Simulation summary

(10-10)-oriented Zr3Rh2PdAl3 surface (No. 189), 18.5 Å film | PBEsol | workfunction: 3.96 eV
(010)-oriented VCr5 surface (No. 65), 6.0 Å film | PBEsol | workfunction: 4.97 eV
(110)-oriented Ta2MoMn surface (No. 123), 4.4 Å film | r2SCAN | workfunction: 4.62 eV
(100)-oriented PdAg5 surface (No. 65), 6.1 Å film | PBEsol | workfunction: 4.56 eV
(11-20)-oriented Sr2NiCu3Si2 surface (No. 156), 6.1 Å film | WC | workfunction: 2.88 eV
(100)-oriented Pd5Ag7 surface (No. 12), 19.3 Å film | WC | workfunction: 4.90 eV
(110)-oriented Pd2InAl surface (No. 123), 13.0 Å film | r2SCAN | workfunction: 4.65 eV
(111)-oriented L12 YbTl3 surface, 8.2 Å film | r2SCAN | workfunction: 3.62 eV